the reaction CH3CH2I* → CH2CH2I* + H* on Mo(110) precovered with 2.9 (CH3)3CN per nm², 1.75 nm² cell / RPBE//rev-vdW-DF2 (remark: an adsorbed state may be short-lived; the barrier may be too high, as the path starts above the reactants' lowest state; the path may rise further; only an estimate, as no saddle converged; further bonds break past the saddle) / Ea,rev (from separately adsorbed products): 1.25 eV
reaction Al(CH3)3* → Al(CH3)2* + CH3* on Al-terminated RuAl(100) precovered with 3.1 (Cp) per nm², 1.61 nm² cell / rev-vdW-DF2 (remark: this method missed its lab check on clean surfaces' barriers; an adsorbed state may be short-lived; the barrier may be far too high, as the path may not begin at the reactant's lowest pose) / Ea,rev (from separately adsorbed products): 1.45 eV
SiH₃CH₃* dissociation to CH₃* and SiH₃* on the Si-terminated NbSi₂(101̄2) surface at a precoverage of 16.3 F nm⁻², 1.53 nm² cell / rev-vdW-DF2 (remark: this method missed its lab check on clean surfaces' barriers; the surface itself rearranges; the layer rearranges into a higher form than its reference, and a lower one may exist; the layer has a lower arrangement that the search missed; may include a further rebuilding of the surface; a lower path, on which other bonds change too, may exist) / Ea,rev (from separately adsorbed products): 3.89 eV
reaction Si2H6* → 2 SiH3* on Si-terminated CoSi2(111) precovered with 0.7 iPr-dad per nm², 1.49 nm² cell, iPr-dad: 1,4-diisopropyl-1,4-diazabutadiene / RPBE//rev-vdW-DF2 / Ea,rev (from separately adsorbed products): 2.32 eV / transition-state energy referenced to the vapor-phase reactant: 1.22 eV
the reaction SiH3CH3* → CH3* + SiH3* on Ni/Si-terminated NiSi(111) precovered with 1.9 dmap per nm², 1.54 nm² cell, dmap: 1-dimethylamino-2-propoxide / r2SCAN+rVV10//rev-vdW-DF2 (remark: the same calculation in rev-vdW-DF2 missed its lab check on clean surfaces' barriers; the layer has a lower arrangement that the search missed; a lower path, on which other bonds change too, may exist) / Ea,rev (from separately adsorbed products): 3.04 eV / transition-state energy referenced to the vapor-phase reactant: 1.34 eV
the reaction Si3H8* → SiH3SiHSiH3* + H* on Si-terminated tetragonal MoSi2(112) precovered with 3.6 (Cp) per nm², 1.65 nm² cell / rev-vdW-DF2 (remark: this method missed its lab check on clean surfaces' barriers; the layer rearranges into a higher form than its reference, and a lower one may exist; the barrier may be too high, as the path starts above the reactants' lowest state; the search may have missed a lower arrangement of the layer) / Ea,rev (from separately adsorbed products): 1.05 eV
dissociation CH₃* → CH₂* + H* on the mixed Al/Co-terminated CoAl(110) surface precovered with 7.7 CH₃ per nm², 0.91 nm² cell / r2SCAN+rVV10//rev-vdW-DF2 (remark: the same calculation in rev-vdW-DF2 missed its lab check on clean surfaces' barriers; the energy of spin polarization is rev-vdW-DF2's; the slab's lower magnetic state isn't used) / Ea,rev (from separately adsorbed products): 0.39 eV / ΔETS relative to the clean surface (gas-phase reference for both): 1.08 eV
the reaction AlH(CH3)2* → AlH(CH3)* + CH3* on Al/Sc-terminated Al3Sc(111) precovered with 8.6 Cl per nm², 1.16 nm² cell / r2SCAN+rVV10//rev-vdW-DF2 (remark: the same calculation in rev-vdW-DF2 missed its lab check on clean surfaces' barriers; an adsorbed state may be short-lived) / Ea,rev (from separately adsorbed products): 1.25 eV